According to PBE, AuIn2 (R-3m) has a formation energy per atom of -0.14 eV atom⁻¹. Measurements on AuIn2 (Fm-3m) find a formation enthalpy of -18 kcal/mol (298.15 K). At the r2SCAN level, cubic perovskite BaFeO3 shows a formation energy per atom of -2.20 eV atom⁻¹. At the r2SCAN level, K2CaH4 (I4/mmm) shows a formation energy per atom of -0.43 eV atom⁻¹. At the r2SCAN level, Co4MnPr (F-43m) shows a formation energy per atom of 0.04 eV atom⁻¹. According to r2SCAN, NNbO (I41md) has a formation energy per atom of -1.90 eV atom⁻¹. According to r2SCAN, HfZn6Zr (Fm-3m) has a formation energy per atom of -0.25 eV atom⁻¹. According to r2SCAN+U, Cr2Ni3O8 (R-3m) has a formation energy per atom of -1.49 eV atom⁻¹. At the r2SCAN level, B3C3Sc (Pm-3n) shows a formation energy per atom of 0.03 eV atom⁻¹. According to r2SCAN+rVV10, NiO3Rb2 (Cmcm) has a formation energy per atom of -1.26 eV atom⁻¹. According to r2SCAN+rVV10, Sb2S3 (C2/m) has a formation energy per atom of -0.25 eV atom⁻¹. Experiment gives Sb2S3 (Pnma) a formation enthalpy of -157.7 kJ/mol (298 K). According to r2SCAN, BMoNi (Pnma) has a formation energy per atom of -0.40 eV atom⁻¹. According to r2SCAN, Cl2Co9O8 (P-4m2) has a formation energy per atom of -1.08 eV atom⁻¹. At the r2SCAN+U level, K3U4O13 (Cmcm) shows a formation energy per atom of -2.98 eV atom⁻¹. According to r2SCAN+rVV10, CrP2S6V (C2) has a formation energy per atom of -0.68 eV atom⁻¹. At the r2SCAN+U level, NaPdTiCl7 (P-1) (no spin) shows a formation energy per atom of -1.43 eV atom⁻¹. According to r2SCAN, Li2O3Pb (C2/m) has a formation energy per atom of -1.57 eV atom⁻¹. According to r2SCAN+rVV10, FrTlI2Br2 (C2/c) has a formation energy per atom of -0.94 eV atom⁻¹. According to r2SCAN, AuBa2Bi (Cmcm) has a formation energy per atom of -0.91 eV atom⁻¹. At the r2SCAN level, GdPd6Tl (Fm-3m) shows a formation energy per atom of -0.53 eV atom⁻¹. According to r2SCAN, InScSn2 (P4/mmm) has a formation energy per atom of -0.28 eV atom⁻¹. According to r2SCAN, Co3Fe2NiSi2 (P-4m2) has a formation energy per atom of -0.35 eV atom⁻¹. At the rev-vdW-DF2 level, GeSiF8 (P-43m) shows a formation energy per atom of -2.79 eV atom⁻¹. According to PBE, Co3GaS2Sn (R-3m) has a formation energy per atom of -0.35 eV atom⁻¹. According to r2SCAN, IrKO6Rb2 (C2/m) has a formation energy per atom of -1.11 eV atom⁻¹. At the PBE level, CoLa2O6V (P21/c) shows a formation energy per atom of -2.62 eV atom⁻¹. According to r2SCAN, BLi (C2/m) has a formation energy per atom of -0.03 eV atom⁻¹. At the HSE06 level, CsLuI3 (P63/mmc) shows a formation energy per atom of -1.43 eV atom⁻¹. According to r2SCAN+U, NiO6Si2Sr (C2/c) has a formation energy per atom of -2.87 eV atom⁻¹. According to r2SCAN+rVV10, vacancy-ordered double perovskite I6Rb2Te (P4/mnc) has a formation energy per atom of -0.89 eV atom⁻¹. According to PBE, Li6O6Te (R-3) (spin-restricted) has a formation energy per atom of -1.80 eV atom⁻¹. At the r2SCAN level, AlCs2F6K (R-3m) shows a formation energy per atom of -3.42 eV atom⁻¹. At the r2SCAN+rVV10 level, F6K3Y (P21/c) shows a formation energy per atom of -3.61 eV atom⁻¹.